Computed values

| crystal | symmetry | system | theory | remark | result | measured |
|---|---|---|---|---|---|---|
| In6AlAs6Sb | R3m | - | LDA | - | calculated Eg 0.0 eV | - |
| TiTaRuAl3 | No. 38 | - | MACE-MPA-0 (machine-learned potential) | - | heat of formation -0.4 eV atom⁻¹ | - |
| InAl6P6As | No. 160 | - | HSE | - | cell volume per atom 22 A^3/atom | - |
| ordered Mg0.5Cd0.25Zn0.25Se | No. 111 | - | PBEsol+U | - | static k value 9 | - |
| LuScAu2O6 | No. 10 | - | SevenNet-0 (machine-learned potential) | - | cell volume per atom 14 A^3/atom | - |
| Sr3Fe2O5 | No. 71 | - | GGA-PBEsol | doubtful | cell volume per atom 13 A^3/atom | - |
| LaLuCu2O2Se2 | No. 99 | -1% (100) biaxial strain | GGA-PBEsol | - | lowest zone-centre optic mode frequency (negative when imaginary) 56.78 cm-1 | - |
| AlIn3NP2As | No. 6 | - | GGA-PBEsol | - | cell volume per atom 21 A^3/atom | - |
| Na2Li2TiO4 | No. 12 | - | PET-OMat-S (machine-learned potential) | - | lowest zone-centre optic mode frequency (negative when imaginary) -181.3 cm-1 | - |
| Li2InGaSe4 | I-4 | +3% uniaxial strain along [001], other dimensions held | rev-vdW-DF2 | - | calculated minimum direct energy gap 1.670 eV | - |
| NOClF4 | No. 108 | at 3 GPa | HSE06+D3 | without LO-TO splitting | highest optical phonon frequency at Γ 2448 cm-1 | - |
| ordered CdS0.2Se0.6Te0.2 | No. 160 | - | SevenNet-l3i5 (machine-learned potential) | - | C44 11.77 GPa; polycrystalline Poisson's ratio ν (Hill average) 0.358; speed of sound (longitudinal, polycrystalline) 3.409 km/s; vt (polycrystal) 1.605 km/s; Debye temperature ΘD from the average sound velocity 172.4 K | - |
| LaO | No. 217 | - | SOGGA | - | cell volume per atom 25 A^3/atom | - |
| ramsdellite TiO2 | No. 62 | - | DD-RSH-CAM | - | calculated Eg 5.2 eV | TiO2 (anatase, I41/amd): band gap 3.23 eV |
| Ga3NSbAs | No. 9 | - | HSE | - | calculated Eg 0.0 eV | - |
| PbCdS2 | No. 166 | - | TM | - | heat of formation -0.6 eV atom⁻¹ | - |
| La2Ni3Ge | No. 187 | -1% (0001) biaxial strain | r²SCAN | - | calculated Eg 0.0 eV | - |
| CsScO2 | No. 194 | with the lattice vectors of CsLuO2 | RS-DDH | - | calculated Eg 4.3 eV | - |
| TaTiC2 | No. 123 | - | r²SCAN+D3(BJ)-ATM | - | calculated Eg 0.0 eV | - |
| PtN2 | No. 205 | - | HISS+SOC | - | calculated minimum direct energy gap 3.762 eV | - |
| TiMoCN | P-6 | - | r²SCAN | - | electronic density of states near the Fermi level (within about 0.4 eV) 0.422 states/eV per atom | - |
| Cu10InSn | C2/m | - | r²SCAN | - | electronic density of states near the Fermi level (within about 0.4 eV) 0.271 states/eV per atom | - |
| La2GaTe | No. 63 | - | GGA-PBEsol | - | heat of formation -1.1 eV atom⁻¹ | - |
| SrHg2Ge2 | No. 139 | - | rev-vdW-DF2 | - | electronic density of states near the Fermi level (within about 0.2 eV) 0.358 states/eV per atom | - |